Simulation summary

With r²SCAN+rVV10//rev-vdW-DF2, we obtain for atomic H adsorbed on Ru(0001) precovered with 1.9 Me-amd per nm² (1.59 nm² cell, Me-amd: N,N'-dimethylacetamidinate) (remark: the same calculation in rev-vdW-DF2 missed its lab check on clean surfaces; the clean surface's cell may differ in width) a shift in adsorption energy vs. the clean surface (positive if weaker) of 0.17 eV.
With rev-vdW-DF2, we obtain for Ta(CH3)3Cl2 adsorbed on Al-terminated Al3Ta(110) precovered with 17.2 Al per nm² (1.4 nm² cell) (remark: this method missed its lab check on clean surfaces; it binds differently on the clean surface) a shift in adsorption energy vs. the clean surface (positive if weaker) of 0.07 eV.